{"formula": "amorphous In-Ga-Zn oxide (In:Ga:Zn = 1:1:2)", "case": "O atom (of those within 4 Å) whose 1s level changes most at an O vacancy holding two H (charge 0)", "xc": "LAK on r2SCAN geometries", "remark": "such values missed their lab check; a learned potential made the glass; some sites include a lasting rearrangement of the glass", "¹⁷O NMR quadrupolar coupling magnitude abs(C_Q), averaged over 8 sites [MHz]": 2.51, "smallest absolute ¹⁷O quadrupole coupling constant C_Q among 8 sites [MHz]": 1.01, "maximum magnitude of the ¹⁷O quadrupolar coupling constant C_Q over 8 sites [MHz]": 5.01, "¹⁷O NQCC (C_Q) magnitude scatter (1σ, N = 8 sites) [MHz]": 1.35}